r2SCAN+U run on nickelous oxalate (NiC₂O₄) (space group #14) finished: largest atomic moment = 1.70 μB, magnetisation = 0.00 T, lead of parallel spins over the best other order = -18 meV per magnetic atom
r2SCAN+rVV10 run on Ge2Te3 (space group C2/m) finished: shear modulus = 6 GPa, Young's modulus = 15 GPa
r2SCAN run on ErPdSn (space group P-62m) finished: volume = 21.2 Å³/atom
r2SCAN+rVV10 run on monoclinic sodium metathioantimonite (space group #15) finished: energy given off on taking up O2 = 4.58 eV per molecule, mass that the first step takes up as O2 = 15.3 %